First-principles data

Q: What does HISS give for N_O with added H near the a-Al2O3/a-InGaZnO4 interface (2.7 angstroms inside the Al2O3 (amorphous) from interface 1) (remark: one site in one model; a metastable level in HSE06; the passivant doesn't stay bonded at the defect; includes a wider rearrangement of the stack; the same calculation in HSE06 missed its lab check)?
A: The trap energy ET − EV for the +3/+2 transition, with respect to the a-InGaZnO4 valence band is 2.62 eV and the trap energy ET − EV for the +2/+1 transition, with respect to the a-InGaZnO4 valence band is 2.28 eV.

Task: estimate the DFT-r2SCAN result for a Ga vacancy with added H near the interface of amorphous HfO2 on amorphous InGaZnO4 (1.0 Å into the amorphous InGaZnO4 from interface 1) (remark: one site in one model; a metastable level in HSE06; the glass itself may hold the carrier; the defect moves or rebonds away from this site; includes a wider rearrangement of the stack; the same calculation in HSE06 missed its lab check).
Answer: trap energy ET − EV for the -1/-2 transition, with respect to the a-InGaZnO4 valence band 0.68 eV

Q: What does DFT-HSE06 give for N_O with added H near the a-SiO2/a-InGaZnO4 interface (3.0 angstroms inside the InGaZnO4 (amorphous) from interface 1) (remark: one site in one model; the glass itself may hold the carrier; the passivant doesn't stay bonded at the defect; includes a wider rearrangement of the stack; an unsure charge correction; this method missed its lab check)?
A: The trap energy ET − EV for the +6/0 transition, with respect to the a-InGaZnO4 valence band is 2.26 eV.